Compound	Space group	Theory	Remark	net moment of the non-4f electrons [μB per formula unit]	Magnetization μ₀M without 4f moments [T]	Percentage spin polarisation at EF without 4f moments
rhombohedral B₆Co₁₂Nd	R3̄m	DFT-r2SCAN	-	9.6	0.60	-28
monoclinic BaMn₂O₇Tb₂	C2/m	r²SCAN+U	4f levels left out	8	0.61	100